Relaxed structures from a DFT study of Li on Ga's site next to Zn on Ga's site in Ga2O3 (C2/m)

They can include metastable forms and reference structures, such as a clean host or a free molecule. Learned potentials proposed many of the starting structures, and made any amorphous part.

A periodic cell (Ga66LiO102Zn, net moment 1 μB), relaxed in HSE06:
170
Lattice="-3.3664 -4.563 -11.2802 -1.3865 -12.168 5.6401 -10.8923 6.084 -5.6401" pbc="T T T"
Ga -13.577 1.513 -15.246
O -13.087 -4.572 -13.5
O -13.098 -1.526 -13.486
O -13.119 1.511 -13.475
Ga -10.211 -3.042 -12.939
Ga -10.198 -0.008 -12.935
O -9.213 -4.558 -12.652
O -9.209 -1.525 -12.65
Ga -13.423 -6.1 -12.346
Ga -13.408 -3.062 -12.324
Ga -13.428 -0.011 -12.315
O -11.558 -6.097 -11.687
O -5.413 -4.569 -11.645
O -11.543 -3.038 -11.635
O -11.544 0 -11.641
O -13.609 -7.623 -10.927
O -7.472 -6.087 -10.912
O -13.594 -4.566 -10.93
O -7.459 -3.043 -10.916
O -13.589 -1.524 -10.908
Ga -11.714 -10.62 -10.211
Ga -11.733 -7.548 -10.183
Ga -5.582 -6.092 -10.238
Ga -11.728 -4.618 -10.17
Ga -5.576 -3.049 -10.235
Ga -11.702 -1.539 -10.229
Ga -11.715 1.52 -10.233
O -9.804 -7.611 -9.908
O -3.667 -6.091 -9.91
O -9.797 -4.556 -9.899
O -9.79 -1.532 -9.911
O -9.781 1.507 -9.933
Ga -8.82 -9.118 -9.624
Ga -8.84 -6.088 -9.628
Ga -8.802 -3.051 -9.62
Ga -8.802 -0.021 -9.628
O -12.051 -12.153 -9.066
O -5.912 -7.615 -9.075
O -12.011 -6.09 -9.07
O -5.924 -4.577 -9.077
O -12.026 -3.054 -9.051
O -5.914 -1.524 -9.082
O -12.032 0.001 -9.075
O -11.92 3.098 -9.106
O -11.992 -9.085 -9.008
O -8.36 0.002 -7.851
O -8.355 -12.161 -7.849
O -8.465 -9.078 -7.817
O -8.441 -6.106 -7.841
O -8.38 -3.068 -7.835
Ga -5.423 -10.661 -7.307
Ga -5.389 -7.624 -7.318
Ga -5.449 -4.578 -7.309
Ga -11.619 -3.048 -7.272
Ga -5.455 -1.514 -7.305
Ga -11.591 -0.006 -7.294
Ga -11.583 3.05 -7.299
Ga -11.657 -9.159 -7.234
Li -11.736 -6.068 -7.243
O -4.447 -12.183 -7.024
O -10.609 -10.646 -6.983
O -4.423 -9.149 -7.027
O -4.444 -6.087 -7.015
O -4.49 -3.049 -7.02
O -10.607 -1.528 -7.005
O -10.608 1.522 -7.017
O -10.593 4.56 -7.001
O -10.622 -4.552 -6.791
Ga -8.681 -13.691 -6.691
Ga -8.676 -10.65 -6.687
Ga -2.605 -3.057 -6.69
Ga -8.69 -1.526 -6.688
Ga -8.699 1.528 -6.698
Ga -8.562 -7.583 -6.62
Ga -8.648 -4.583 -6.646
O -10.712 -7.693 -6.343
O -6.794 -13.691 -6.015
O -6.775 -10.663 -6.024
O -13.018 -9.159 -6.006
O -6.715 -7.647 -6.015
O -6.768 -4.549 -6.005
O -6.8 -1.504 -6.015
O -6.815 1.54 -6.027
O -13.073 -6.109 -5.941
O -8.841 -12.17 -5.28
O -8.757 -9.167 -5.266
O -8.718 -6.103 -5.327
O -2.72 -4.577 -5.253
O -8.82 -3.022 -5.266
O -2.809 -1.578 -5.264
O -8.857 0.011 -5.285
O -8.855 3.049 -5.292
O -11.038 -7.706 -4.923
Ga -13.248 -7.566 -4.675
Ga -6.946 -12.176 -4.604
Ga -6.895 -9.144 -4.585
Ga -6.931 -6.079 -4.562
O -11.164 -4.502 -4.574
Ga -6.965 -3.038 -4.584
Ga -6.979 0.013 -4.602
Ga -6.968 3.058 -4.596
O -5.057 -15.222 -4.275
O -5.037 -12.175 -4.281
O -5.009 -9.136 -4.278
O -5.035 -6.089 -4.267
O -5.072 -3.056 -4.255
O -11.192 -1.502 -4.283
O -5.075 0.02 -4.266
O -11.186 1.528 -4.277
Ga -4.058 -13.702 -3.993
Ga -4.031 -10.664 -3.991
Ga -10.109 -9.198 -4.031
Ga -4.041 -7.607 -3.978
Zn -10.099 -6.023 -4.002
Ga -4.065 -4.563 -3.97
Ga -10.203 -3.023 -4.015
Ga -4.127 -1.517 -3.966
Ga -10.198 0.009 -3.986
Ga -10.192 3.044 -3.981
O -7.278 -10.657 -3.436
O -7.266 -7.619 -3.437
O -7.296 -4.562 -3.418
O -7.288 -1.509 -3.442
O -7.308 1.535 -3.438
O -9.798 -9.089 -2.254
O -3.643 -13.716 -2.211
O -3.625 -10.629 -2.212
O -3.611 -7.592 -2.201
O -9.783 -6.093 -2.163
O -3.588 -4.553 -2.201
O -9.764 -3.07 -2.241
O -3.603 -1.517 -2.209
O -3.594 1.52 -2.209
Ga -6.829 -10.648 -1.657
Ga -6.845 -7.593 -1.654
Ga -6.839 -1.515 -1.666
Ga -6.854 -4.552 -1.636
O -5.847 -12.168 -1.367
O -5.865 -9.115 -1.366
O -5.856 -6.072 -1.363
O -11.985 -4.559 -1.375
O -5.849 -3.037 -1.37
Ga -3.922 -12.163 -1.091
Ga -3.961 -9.118 -1.045
Ga -10.072 -7.581 -1.033
Ga -3.941 -6.077 -1.042
Ga -10.071 -4.571 -1.04
Ga -3.942 -3.036 -1.041
Ga -3.936 0.002 -1.047
O -2.089 -9.096 -0.383
O -8.189 -7.605 -0.36
O -2.049 -6.076 -0.364
O -2.047 -3.038 -0.374
O -8.189 -4.564 -0.333
O -4.141 -10.603 0.372
O -4.109 -7.586 0.37
O -10.23 -6.073 0.416
O -4.1 -4.559 0.372
Ga -2.234 -10.686 0.977
Ga -2.217 -7.615 1.044
Ga -2.206 -4.571 1.04
O -6.452 -9.111 1.381
O -6.436 -6.078 1.381
Ga -5.465 -10.632 1.662
Ga -5.453 -7.599 1.657
O -2.426 -12.193 2.216
O -2.506 -9.157 2.184
O -2.551 -6.086 2.207
Ga -2.065 -12.169 4.003
Ga -2.081 -9.132 3.966

A periodic cell (Ga66LiO102Zn, charge -1), relaxed in HSE06:
170
Lattice="-3.3664 -4.563 -11.2802 -1.3865 -12.168 5.6401 -10.8923 6.084 -5.6401" pbc="T T T"
Ga -13.567 -1.513 -15.255
Ga -13.565 1.519 -15.251
O -13.11 -4.567 -13.5
O -13.102 -1.537 -13.479
O -13.123 1.503 -13.479
Ga -10.217 -3.029 -12.926
Ga -10.202 0.028 -12.932
O -9.213 -4.544 -12.645
O -9.222 -1.508 -12.643
Ga -13.434 -6.099 -12.347
Ga -13.441 -3.058 -12.315
Ga -13.43 -0.014 -12.317
O -11.567 -6.088 -11.713
O -5.409 -4.557 -11.642
O -11.553 -3.044 -11.621
O -11.548 -0.013 -11.639
O -13.611 -7.611 -10.962
O -7.467 -6.075 -10.913
O -13.62 -4.549 -10.934
O -7.461 -3.04 -10.904
O -13.595 -1.542 -10.894
Ga -11.731 -10.619 -10.211
Ga -11.722 -7.566 -10.157
Ga -5.58 -6.084 -10.236
Ga -11.737 -4.622 -10.198
Ga -5.563 -3.042 -10.24
Ga -11.703 -1.538 -10.224
Ga -11.711 1.531 -10.24
O -9.781 -7.615 -9.94
O -3.668 -6.083 -9.898
O -9.808 -4.566 -9.906
O -9.792 -1.529 -9.903
O -9.804 1.5 -9.904
Ga -8.806 -9.124 -9.605
Ga -8.834 -6.088 -9.62
Ga -8.821 -3.058 -9.626
Ga -8.806 -0.005 -9.626
O -12.068 -12.153 -9.06
O -12.056 -9.117 -9.053
O -5.911 -7.607 -9.081
O -12.047 -6.073 -9.103
O -5.896 -4.558 -9.074
O -5.903 -1.526 -9.076
O -12.047 -0.013 -9.075
O -12.089 3.039 -9.084
O -11.994 -3.076 -9.023
O -8.29 -9.134 -7.85
O -8.344 -6.037 -7.865
O -8.339 -12.168 -7.845
O -8.461 -3.088 -7.822
O -8.359 -0.008 -7.846
Ga -5.453 -10.655 -7.301
Ga -11.533 -9.047 -7.277
Ga -5.461 -7.621 -7.303
Li -11.669 -6.166 -7.264
Ga -5.385 -4.567 -7.315
Ga -5.412 -1.515 -7.305
Ga -11.591 0.005 -7.302
Ga -11.603 3.042 -7.324
Ga -11.662 -3.015 -7.246
O -4.459 -12.176 -7.03
O -10.59 -10.635 -7.01
O -4.461 -9.137 -7.026
O -10.538 -7.598 -6.986
O -4.45 -6.112 -7.012
O -4.43 -3.037 -7.022
O -10.614 -1.525 -6.993
O -10.607 1.524 -7.013
O -10.615 4.549 -6.981
Ga -8.693 -13.677 -6.679
Ga -8.685 -10.629 -6.684
Ga -8.719 -7.585 -6.697
Ga -2.519 -3.043 -6.688
Ga -8.677 -1.519 -6.689
Ga -8.689 1.53 -6.692
Ga -8.551 -4.591 -6.632
O -10.709 -4.464 -6.356
O -6.789 -13.697 -6.018
O -6.789 -10.67 -6.003
O -12.938 -9.149 -6.021
O -6.785 -7.631 -6.009
O -6.706 -4.517 -6.009
O -6.772 -1.504 -6.03
O -6.798 1.517 -6.003
O -13.044 -6.054 -5.937
O -8.843 -12.183 -5.273
O -8.832 -9.161 -5.251
O -8.721 -6.05 -5.339
O -2.709 -4.59 -5.276
O -8.752 -2.994 -5.275
O -2.722 -1.552 -5.283
O -8.849 0.005 -5.281
O -8.857 3.037 -5.27
O -11.038 -4.453 -4.938
Ga -6.95 -12.17 -4.598
Ga -6.969 -9.126 -4.595
Ga -13.079 -7.573 -4.639
Ga -6.939 -6.088 -4.581
Ga -6.892 -3.024 -4.587
Ga -6.957 0.012 -4.604
Ga -6.989 3.064 -4.584
O -5.04 -15.211 -4.285
O -5.037 -12.176 -4.283
O -5.052 -9.127 -4.276
O -11.24 -7.663 -4.254
O -5.035 -6.079 -4.273
O -5.008 -3.033 -4.259
O -11.168 -1.507 -4.305
O -5.051 -0.003 -4.259
O -11.192 1.533 -4.279
Ga -4.037 -13.693 -4.006
Ga -4.06 -10.649 -3.989
Ga -10.218 -9.125 -3.992
Ga -4.067 -7.608 -3.981
Zn -10.108 -6.161 -4.022
Ga -4.037 -4.564 -3.974
Ga -10.11 -2.972 -4.046
Ga -4.026 -1.508 -3.979
Ga -10.199 0.024 -3.99
O -7.279 -10.66 -3.431
O -7.293 -7.6 -3.432
O -7.258 -4.544 -3.435
O -7.278 -1.508 -3.446
O -7.296 1.526 -3.428
O -9.794 -3.081 -2.274
O -3.606 -13.705 -2.231
O -3.644 -10.616 -2.209
O -9.736 -9.13 -2.207
O -3.628 -7.593 -2.203
O -9.751 -6.065 -2.167
O -3.6 -4.562 -2.197
O -3.591 -1.504 -2.199
O -3.609 1.536 -2.2
Ga -6.834 -10.652 -1.655
Ga -6.876 -7.582 -1.652
Ga -6.827 -1.505 -1.669
Ga -6.846 -4.544 -1.645
O -5.824 -12.161 -1.37
O -5.894 -9.104 -1.365
O -5.865 -6.074 -1.363
O -11.974 -4.57 -1.39
O -5.838 -3.027 -1.385
Ga -3.889 -12.181 -1.094
Ga -4.003 -9.107 -1.051
Ga -10.079 -7.586 -1.073
Ga -3.952 -6.075 -1.037
Ga -10.058 -4.581 -1.04
Ga -3.935 -3.032 -1.045
Ga -3.933 0.008 -1.04
O -2.131 -9.082 -0.378
O -2.049 -6.085 -0.369
O -8.183 -4.547 -0.352
O -2.049 -3.041 -0.369
O -8.202 -7.599 -0.349
O -4.195 -10.572 0.373
O -4.12 -7.584 0.383
O -10.241 -6.082 0.393
O -4.098 -4.566 0.366
Ga -2.358 -10.694 0.964
Ga -2.211 -7.61 1.034
Ga -2.214 -4.564 1.04
O -6.472 -9.099 1.39
O -6.445 -6.07 1.38
Ga -5.506 -10.626 1.68
Ga -5.468 -7.589 1.67
O -2.516 -12.133 2.226
O -2.413 -9.182 2.165
O -2.525 -6.1 2.198
Ga -2.068 -12.174 3.99
Ga -2.069 -9.142 3.973

A periodic cell (Ga66LiO102Zn, charge -2, net moment 1 μB), relaxed in HSE06:
170
Lattice="-3.3664 -4.563 -11.2802 -1.3865 -12.168 5.6401 -10.8923 6.084 -5.6401" pbc="T T T"
Ga -13.514 1.468 -15.246
O -13.086 -4.564 -13.48
O -13.095 -1.524 -13.476
O -13.097 1.524 -13.473
Ga -10.183 -3.042 -12.939
Ga -10.2 0.004 -12.947
O -9.212 -4.571 -12.683
O -9.216 -1.51 -12.684
Ga -13.429 -6.096 -12.32
Ga -13.433 -3.048 -12.314
Ga -13.442 -0.001 -12.311
O -11.526 -6.059 -11.651
O -5.446 -4.716 -11.693
O -11.536 -3.031 -11.642
O -11.546 0.005 -11.643
O -13.534 -7.602 -10.993
O -7.559 -3.042 -11.022
O -7.503 -6.133 -10.919
O -13.593 -4.547 -10.911
O -13.59 -1.514 -10.905
Ga -11.703 -10.645 -10.248
Ga -11.727 -7.599 -10.242
Ga -5.594 -6.023 -10.219
Ga -11.701 -4.556 -10.235
Li -5.741 -3.039 -10.171
Ga -11.689 -1.516 -10.231
Ga -11.705 1.531 -10.227
O -9.818 -7.606 -9.915
O -3.645 -6.103 -9.894
O -9.798 -4.556 -9.893
O -9.788 -1.514 -9.895
O -9.797 1.522 -9.894
Ga -8.76 -3.039 -9.651
Ga -8.827 -9.123 -9.626
Ga -8.819 -6.083 -9.619
Ga -8.787 0.002 -9.62
O -12.053 -12.165 -9.087
O -12.052 -9.13 -9.085
O -5.898 -7.617 -9.079
O -12.05 -6.076 -9.077
O -12.046 -3.032 -9.073
O -12.046 0.007 -9.071
O -12.044 3.044 -9.054
O -6.022 -4.657 -9.029
O -6.047 -1.43 -9.034
O -8.391 -12.158 -7.863
O -8.385 -9.119 -7.853
O -8.405 -6.1 -7.834
O -8.385 -3.046 -7.849
O -8.389 0.015 -7.831
Ga -5.464 -1.511 -7.352
Ga -5.473 -13.664 -7.255
Ga -5.45 -10.641 -7.288
Ga -11.621 -9.121 -7.303
Ga -5.446 -7.595 -7.308
Ga -11.614 -6.08 -7.297
Ga -5.469 -4.572 -7.336
Ga -11.589 -3.036 -7.3
Ga -11.587 0.006 -7.295
Ga -11.599 3.05 -7.276
O -4.461 -3.043 -7.073
O -4.437 -12.153 -7.04
O -10.623 -10.633 -7.02
O -4.452 -9.118 -7.01
O -10.635 -7.603 -7.005
O -4.452 -6.083 -6.981
O -10.621 -4.563 -6.995
O -10.606 -1.516 -7.003
O -10.607 1.528 -6.995
O -10.592 4.562 -7.004
Ga -8.66 -13.711 -6.662
Ga -8.693 -10.656 -6.691
Ga -8.713 -7.613 -6.681
Ga -8.695 -4.566 -6.701
Ga -2.557 -3.02 -6.67
Ga -8.679 -1.523 -6.703
Ga -8.692 1.527 -6.682
O -6.832 -13.547 -6.06
O -6.815 -10.577 -6.034
O -12.934 -9.136 -5.974
O -6.801 -7.588 -6.017
O -12.934 -6.069 -5.977
O -6.803 -4.566 -6.005
O -6.797 -1.527 -6.007
O -6.799 1.52 -6.016
O -8.878 -12.118 -5.297
O -8.869 -9.098 -5.284
O -8.862 -6.082 -5.272
O -2.71 -4.556 -5.268
O -8.855 -3.045 -5.288
O -8.848 -0.002 -5.269
O -8.85 3.036 -5.27
O -2.711 -1.52 -5.224
Ga -6.961 -12.229 -4.578
Ga -6.959 -9.137 -4.613
Ga -13.108 -7.597 -4.569
Ga -6.959 -6.087 -4.613
Ga -6.962 -3.048 -4.615
Ga -6.961 -0.007 -4.603
Ga -6.961 3.034 -4.598
O -5.06 -15.276 -4.31
O -5.092 -12.103 -4.294
O -5.042 -9.105 -4.269
O -11.188 -7.603 -4.26
O -5.043 -6.084 -4.262
O -11.187 -4.56 -4.253
O -5.049 -3.049 -4.299
O -11.178 -1.517 -4.283
O -5.056 0.003 -4.278
O -11.177 1.507 -4.263
Zn -4.006 -13.64 -3.965
Ga -4.076 -10.651 -3.986
Ga -10.197 -9.125 -3.981
Ga -4.048 -7.6 -3.976
Ga -10.202 -6.082 -3.977
Ga -4.06 -4.56 -3.979
Ga -10.196 -3.039 -3.997
Ga -4.08 -1.521 -3.97
Ga -10.185 -0.007 -3.97
Ga -10.196 3.024 -3.969
O -7.332 -10.618 -3.446
O -7.302 -7.602 -3.448
O -7.295 -4.571 -3.447
O -7.294 -1.533 -3.445
O -7.296 1.518 -3.438
O -3.588 -10.642 -2.207
O -9.743 -9.119 -2.204
O -3.592 -7.604 -2.2
O -9.764 -6.065 -2.198
O -3.612 -4.565 -2.203
O -9.726 -3.046 -2.237
O -3.643 -1.534 -2.206
O -3.567 1.521 -2.238
O -3.558 -13.693 -2.119
Ga -6.842 -10.659 -1.688
Ga -6.838 -7.621 -1.676
Ga -6.835 -4.581 -1.675
Ga -6.825 -1.525 -1.671
O -5.848 -9.136 -1.381
O -5.847 -6.102 -1.383
O -5.86 -3.06 -1.383
O -5.848 -12.163 -1.346
O -12.031 -4.558 -1.22
Ga -3.936 -12.175 -1.052
Ga -10.077 -7.6 -1.051
Ga -3.932 -9.133 -1.047
Ga -3.935 -6.084 -1.041
Ga -10.07 -4.533 -1.038
Ga -3.941 -3.033 -1.033
Ga -3.912 0.026 -1.019
O -2.041 -9.12 -0.36
O -8.185 -7.613 -0.38
O -2.046 -6.089 -0.364
O -8.167 -4.597 -0.378
O -2.053 -3.083 -0.36
O -4.093 -10.64 0.367
O -4.096 -7.613 0.368
O -10.225 -6.096 0.366
O -4.111 -4.583 0.366
Ga -2.208 -4.555 1.046
Ga -2.209 -10.645 1.06
Ga -2.204 -7.606 1.059
O -6.437 -9.13 1.343
O -6.435 -6.087 1.349
Ga -5.447 -10.649 1.653
Ga -5.453 -7.609 1.653
O -2.51 -12.155 2.23
O -2.504 -9.128 2.22
O -2.534 -6.083 2.207
Ga -2.114 -12.174 4.024

A periodic cell (Ga66LiO102Zn, net moment 1 μB), relaxed in DD-r2SCAN (26.5% exact exchange):
170
Lattice="-3.3153 -4.5262 -11.2031 -1.3831 -12.0698 5.6015 -10.7797 6.0349 -5.6015" pbc="T T T"
Ga -13.417 1.502 -15.139
O -12.932 -4.534 -13.406
O -12.94 -1.513 -13.393
O -12.962 1.5 -13.381
Ga -10.094 -3.018 -12.85
Ga -10.081 -0.007 -12.845
O -9.101 -4.522 -12.564
O -9.097 -1.513 -12.563
Ga -13.274 -6.05 -12.26
Ga -13.259 -3.035 -12.239
Ga -13.277 -0.01 -12.229
O -11.423 -6.044 -11.6
O -5.338 -4.531 -11.558
O -11.409 -3.014 -11.552
O -11.41 0.001 -11.555
O -13.463 -7.561 -10.855
O -13.45 -4.528 -10.861
O -7.385 -6.036 -10.839
O -7.371 -3.018 -10.843
O -13.444 -1.51 -10.838
Ga -5.512 -6.041 -10.166
Ga -5.506 -3.022 -10.163
Ga -11.574 -1.522 -10.164
Ga -11.586 1.51 -10.16
Ga -11.586 -10.535 -10.14
Ga -11.605 -7.49 -10.117
Ga -11.601 -4.578 -10.109
O -9.671 1.499 -9.86
O -9.696 -7.548 -9.837
O -3.617 -6.042 -9.836
O -9.692 -4.516 -9.818
O -9.682 -1.518 -9.838
Ga -8.715 -9.044 -9.556
Ga -8.734 -6.037 -9.561
Ga -8.696 -3.024 -9.553
Ga -8.697 -0.018 -9.558
O -11.926 -12.055 -9.001
O -5.849 -7.551 -9.009
O -11.896 -6.039 -9.013
O -5.86 -4.538 -9.012
O -11.914 -3.025 -8.998
O -5.851 -1.51 -9.015
O -11.908 0.003 -9.01
O -11.795 3.074 -9.039
O -11.869 -9.012 -8.946
O -8.256 -12.061 -7.792
O -8.368 -9 -7.762
O -8.335 -6.055 -7.787
O -8.276 -3.043 -7.78
O -8.262 0.001 -7.794
Ga -5.364 -10.573 -7.254
Ga -5.333 -7.56 -7.264
Ga -5.38 -4.539 -7.258
Ga -5.394 -1.5 -7.252
Ga -11.537 -9.083 -7.186
Li -11.635 -6.043 -7.205
Ga -11.526 -3.008 -7.236
Ga -11.474 -0.003 -7.242
Ga -11.465 3.028 -7.245
O -4.391 -12.083 -6.976
O -4.369 -9.072 -6.979
O -4.386 -6.038 -6.968
O -4.43 -3.021 -6.972
O -10.497 -1.519 -6.96
O -10.493 1.51 -6.968
O -10.478 4.525 -6.95
O -10.495 -10.557 -6.934
O -10.505 -4.525 -6.824
Ga -8.585 -13.579 -6.642
Ga -8.582 -10.562 -6.638
Ga -8.477 -7.519 -6.57
Ga -8.527 -4.545 -6.598
Ga -2.563 -3.029 -6.641
Ga -8.597 -1.515 -6.638
Ga -8.603 1.516 -6.648
O -10.6 -7.627 -6.301
O -6.717 -13.579 -5.966
O -6.699 -10.573 -5.976
O -12.879 -9.085 -5.959
O -6.642 -7.58 -5.966
O -6.68 -4.512 -5.957
O -6.724 -1.494 -5.967
O -6.737 1.527 -5.98
O -12.93 -6.059 -5.895
O -8.635 -6.044 -5.293
O -8.767 0.008 -5.251
O -8.763 3.024 -5.255
O -8.751 -12.069 -5.244
O -8.668 -9.088 -5.23
O -2.686 -4.539 -5.218
O -8.737 -3.007 -5.238
O -2.77 -1.563 -5.23
O -10.927 -7.641 -4.884
Ga -6.874 -12.077 -4.569
Ga -6.823 -9.069 -4.552
Ga -13.106 -7.504 -4.641
Ga -6.905 0.013 -4.57
Ga -6.894 3.033 -4.562
Ga -6.861 -6.031 -4.527
O -11.063 -4.462 -4.523
Ga -6.893 -3.012 -4.55
O -5.003 -15.097 -4.239
O -4.984 -12.075 -4.246
O -4.955 -9.062 -4.243
O -4.981 -6.041 -4.231
O -5.017 -3.029 -4.221
O -11.082 -1.491 -4.247
O -5.019 0.02 -4.23
O -11.074 1.516 -4.242
Ga -4.005 -13.589 -3.962
Ga -3.979 -10.577 -3.96
Ga -10.003 -9.118 -3.997
Zn -10.01 -5.964 -3.971
Ga -10.107 -3.011 -3.982
Ga -10.09 0.007 -3.955
Ga -10.082 3.019 -3.951
Ga -3.989 -7.545 -3.948
Ga -4.016 -4.525 -3.941
Ga -4.072 -1.504 -3.937
O -7.212 -10.57 -3.409
O -7.201 -7.557 -3.41
O -7.227 -4.523 -3.393
O -7.223 -1.496 -3.416
O -7.239 1.522 -3.413
O -3.595 -13.603 -2.194
O -3.579 -10.54 -2.194
O -9.693 -9.015 -2.234
O -3.562 -7.531 -2.184
O -3.54 -4.515 -2.185
O -9.654 -3.041 -2.222
O -3.556 -1.505 -2.192
O -3.547 1.508 -2.19
O -9.671 -6.044 -2.144
Ga -6.774 -1.502 -1.654
Ga -6.765 -10.561 -1.643
Ga -6.783 -7.53 -1.64
Ga -6.791 -4.514 -1.624
O -5.786 -12.068 -1.357
O -5.806 -9.04 -1.356
O -5.796 -6.022 -1.356
O -11.868 -4.52 -1.363
O -5.789 -3.012 -1.362
Ga -3.878 -12.061 -1.076
Ga -3.921 -9.045 -1.031
Ga -9.972 -7.518 -1.021
Ga -3.899 -6.028 -1.033
Ga -9.971 -4.532 -1.034
Ga -3.9 -3.011 -1.032
Ga -3.893 0.002 -1.037
O -2.066 -9.02 -0.375
O -2.026 -6.025 -0.355
O -2.024 -3.012 -0.364
O -8.106 -7.544 -0.349
O -8.106 -4.524 -0.325
O -4.098 -10.52 0.369
O -4.073 -7.523 0.365
O -10.135 -6.023 0.412
O -4.064 -4.52 0.367
Ga -2.197 -10.599 0.983
Ga -2.2 -7.552 1.042
Ga -2.188 -4.531 1.035
O -6.392 -9.04 1.377
O -6.378 -6.029 1.377
Ga -5.398 -7.538 1.649
Ga -5.405 -10.547 1.653
O -2.422 -12.098 2.207
O -2.508 -9.076 2.175
O -2.542 -6.033 2.196
Ga -2.075 -9.057 3.94
Ga -2.057 -12.069 3.979

A periodic cell (Ga66LiO102Zn, charge -1), relaxed in DD-r2SCAN (26.5% exact exchange):
170
Lattice="-3.3153 -4.5262 -11.2031 -1.3831 -12.0698 5.6015 -10.7797 6.0349 -5.6015" pbc="T T T"
Ga -13.408 -1.503 -15.151
Ga -13.407 1.505 -15.147
O -12.955 -4.534 -13.409
O -12.948 -1.527 -13.389
O -12.968 1.488 -13.388
Ga -10.102 -3.005 -12.839
Ga -10.088 0.027 -12.845
O -9.101 -4.509 -12.562
O -9.111 -1.497 -12.561
Ga -13.285 -6.052 -12.26
Ga -13.292 -3.035 -12.233
Ga -13.281 -0.017 -12.233
O -11.434 -6.041 -11.627
O -5.335 -4.523 -11.559
O -11.416 -0.016 -11.556
O -11.421 -3.022 -11.541
O -13.465 -7.552 -10.889
O -13.475 -4.515 -10.865
O -7.381 -6.028 -10.842
O -7.375 -3.017 -10.834
O -13.45 -1.532 -10.825
Ga -5.512 -6.037 -10.167
Ga -5.495 -3.019 -10.17
Ga -11.576 -1.526 -10.157
Ga -11.584 1.516 -10.171
Ga -11.604 -10.537 -10.142
Ga -11.597 -7.508 -10.088
Ga -11.61 -4.585 -10.132
O -9.675 -7.556 -9.87
O -3.62 -6.036 -9.828
O -9.701 -4.531 -9.838
O -9.684 -1.518 -9.834
O -9.695 1.488 -9.833
Ga -8.73 -6.041 -9.554
Ga -8.716 -3.035 -9.561
Ga -8.701 -0.006 -9.56
Ga -8.702 -9.052 -9.539
O -11.946 -12.059 -8.999
O -11.937 -9.047 -8.992
O -5.848 -7.547 -9.019
O -11.932 -6.024 -9.041
O -5.833 -4.523 -9.011
O -11.874 -3.053 -8.965
O -5.841 -1.516 -9.012
O -11.925 -0.015 -9.013
O -11.969 3.012 -9.022
O -8.238 -12.072 -7.793
O -8.191 -9.061 -7.796
O -8.244 -5.99 -7.811
O -8.365 -3.067 -7.77
O -8.26 -0.011 -7.793
Ga -5.394 -10.571 -7.251
Ga -5.401 -7.562 -7.255
Ga -5.329 -4.534 -7.265
Ga -5.352 -1.505 -7.255
Ga -11.474 0.001 -7.253
Ga -11.486 3.015 -7.274
Ga -11.42 -8.973 -7.229
Li -11.548 -6.116 -7.217
Ga -11.545 -2.998 -7.202
O -4.404 -12.08 -6.984
O -10.477 -10.548 -6.966
O -4.405 -9.065 -6.981
O -4.394 -6.065 -6.967
O -4.376 -3.016 -6.976
O -10.493 1.509 -6.969
O -10.424 -7.539 -6.942
O -10.502 -1.518 -6.948
O -10.5 4.509 -6.936
Ga -8.598 -13.569 -6.634
Ga -8.59 -10.545 -6.638
Ga -8.62 -7.525 -6.648
Ga -8.466 -4.556 -6.584
Ga -2.484 -3.022 -6.642
Ga -8.584 -1.509 -6.643
Ga -8.594 1.515 -6.647
O -10.596 -4.433 -6.316
O -6.712 -13.588 -5.973
O -6.712 -10.585 -5.958
O -12.804 -9.079 -5.976
O -6.707 -7.571 -5.964
O -6.633 -4.483 -5.963
O -6.696 -1.494 -5.985
O -6.721 1.502 -5.958
O -12.904 -6.009 -5.897
O -8.633 -6.004 -5.304
O -2.689 -1.54 -5.251
O -8.753 -12.086 -5.242
O -8.741 -9.088 -5.219
O -2.677 -4.556 -5.244
O -8.664 -2.974 -5.241
O -8.759 0.001 -5.249
O -8.767 3.01 -5.239
O -10.927 -4.421 -4.9
Ga -6.878 -12.073 -4.567
Ga -6.895 -9.054 -4.563
Ga -12.95 -7.515 -4.61
Ga -6.821 -3.002 -4.557
Ga -6.885 0.008 -4.573
Ga -6.916 3.035 -4.555
Ga -6.868 -6.04 -4.549
O -4.988 -15.09 -4.253
O -4.984 -12.081 -4.251
O -11.057 -1.498 -4.274
O -4.998 -9.056 -4.245
O -11.129 -7.605 -4.22
O -4.981 -6.032 -4.24
O -4.955 -3.01 -4.227
O -4.998 -0.006 -4.227
O -11.081 1.518 -4.248
Ga -3.987 -13.585 -3.977
Ga -4.008 -10.566 -3.962
Ga -10.108 -9.052 -3.964
Ga -4.017 -7.549 -3.954
Zn -10.007 -6.11 -3.994
Ga -10.004 -2.952 -4.015
Ga -3.976 -1.498 -3.951
Ga -10.092 0.021 -3.963
Ga -3.987 -4.529 -3.947
O -7.212 -10.576 -3.407
O -7.225 -7.542 -3.409
O -7.19 -4.508 -3.41
O -7.212 -1.499 -3.421
O -7.229 1.511 -3.405
O -9.691 -3.059 -2.256
O -3.564 -13.599 -2.215
O -3.6 -10.531 -2.195
O -9.631 -9.059 -2.192
O -3.581 -7.534 -2.188
O -9.646 -6.018 -2.153
O -3.554 -4.528 -2.182
O -3.545 -1.494 -2.184
O -3.562 1.522 -2.186
Ga -6.763 -1.495 -1.657
Ga -6.771 -10.568 -1.644
Ga -6.814 -7.522 -1.642
Ga -6.784 -4.509 -1.634
O -5.765 -12.064 -1.362
O -5.835 -9.032 -1.358
O -5.805 -6.027 -1.356
O -11.857 -4.536 -1.382
O -5.778 -3.005 -1.377
Ga -3.847 -12.084 -1.087
Ga -9.981 -7.528 -1.065
Ga -3.961 -9.036 -1.043
Ga -3.911 -6.029 -1.03
Ga -9.96 -4.546 -1.031
Ga -3.894 -3.01 -1.037
Ga -3.892 0.007 -1.033
O -2.107 -9.013 -0.373
O -2.026 -6.039 -0.363
O -2.027 -3.019 -0.363
O -8.122 -7.54 -0.342
O -8.103 -4.512 -0.345
O -4.154 -10.492 0.365
O -4.083 -7.526 0.377
O -10.149 -6.036 0.385
O -4.063 -4.531 0.361
Ga -2.328 -10.609 0.954
Ga -2.193 -7.551 1.026
Ga -2.196 -4.529 1.033
O -6.414 -9.03 1.383
O -6.389 -6.024 1.374
Ga -5.449 -10.544 1.667
Ga -5.415 -7.53 1.658
O -2.5 -12.036 2.209
O -2.398 -9.111 2.151
O -2.512 -6.053 2.183
Ga -2.061 -9.07 3.946
Ga -2.06 -12.079 3.962
